Calculated properties

Task: estimate the r²SCAN+rVV10 result for PtNiS2 (Pm, no. 6).
Answer: heat of formation -0.5 eV/atom